Co1 Ir2 Ni5 Si8 in Pm (at 1.5 gigapascals) was studied in GGA-PBE, where its distance from cobalt to the furthest atom in its first coordination sphere equals 2.846 Å and its relative volume variation equals -0.814 %.

Co2 In1 Sb1 in P2$_{1}$ (uniaxial [001] strain of -1.5%) was studied in r²SCAN, where its distance from cobalt to the furthest atom in its first coordination sphere equals 3.236 Å and its average lateral strain equals 0.524 %.